Computed values

rSCAN run on TaCuAl10 [R-3], +2% uniaxial strain along [0001] finished: theoretical E_gap = 0.00 eV
PBEsol run on cubic trilithium antimonide, +2.4% equibiaxial strain in (111) finished: electron effective mass = 0.36 m_e